[r²SCAN molecular dynamics] Si3N4, PKA on the N sublattice, β-Si3N4, site on a C_3 axis, CN = 3 (Si), 182-atom cell, T = 0 K, E_recoil = 17.2 eV, initial velocity ≈3° off [0001], 87° from a PKA→neighbor bond, impact parameter b = 0.1 Å to N at 2.9 Å along the path, one MD run: potential energy over the perfect crystal's (at 26.35 fs) = 12.17 eV, potential energy over the perfect crystal's (at 38.47 fs) = 14.29 eV, potential energy over the perfect crystal's (at 57.77 fs) = 14.68 eV, potential energy over the perfect crystal's (at 88.42 fs) = 13.18 eV, potential energy over the perfect crystal's (at 131.01 fs) = 13.68 eV, potential energy over the perfect crystal's (at 195.22 fs) = 13.13 eV
[PBEsol on r²SCAN geometries] AlN (space group P63mc), recoiling N atom, wurtzite structure, bonded to 4 Al, 192-atom cell at 0 K, kicked along [0.11 0.08 -0.19 -1], 10° from pointing at a bonded neighbour, on a line that passes 0.3 Å from the Al atom 1.9 Å ahead, one trajectory after a recoil of 51.4 eV (remark: not checked against measurements): potential energy over the perfect crystal's (at the trajectory's highest frame) = 34.89 eV